amorphous InGaZnO4, O atom (bonded to 2 In and 1 Ga; 2.86 Å from the defect) at interstitial H (charge +1; as a hydroxyl; nearest metals Zn at 2.5 Å, Ga at 2.5 Å, In at 2.6 Å, In at 3.4 Å and In at 3.4 Å) by LAK on r2SCAN geometries (remark: such values missed their lab check; a learned potential made the glass) → ¹⁷O NMR quadrupolar coupling parameter C_Q 3.57 MHz